Computed values

At the DFT (LDA) level, a (311)-oriented cubic AuGe₂ surface [Fm-3m, no. 225] (3.7 Å thick layer) shows a work function Φ of 4.94 eV.

At the DFT-PBE level, the (010) surface of orthorhombic Cu2GeSe3 [Imm2] (5.9 Å film) shows a work function Φ of 4.88 eV.

According to AM05, a (10-10)-oriented film of elemental ruthenium (thickness ≈ 12 Å, Fe substituted for the outermost Ru) has a work function Φ of 4.73 eV.

According to DFT-PBEsol, a (11-20)-oriented γ-molybdenum monocarbide surface [P-6m2, no. 187] (5.8 Å thick layer) has a work function Φ of 4.30 eV. When MoC (phase not stated) is measured, the work function is 3.8 eV.